diamond (100) surface, initially bare with (2×1) symmetric dimers, with 15.8 × 10¹⁴ H atoms/cm² adsorbed, A = 1.01 nm² per surface cell | r²SCAN+rVV10 (remark: from a provisional projection; r2SCAN+rVV10's magnetism here may be an artefact) | mean ICOHP per H-C bond, added H with 1 C neighbors -8.42 eV | ⟨ICOBI⟩(H–C), added H, CN_C = 1 0.93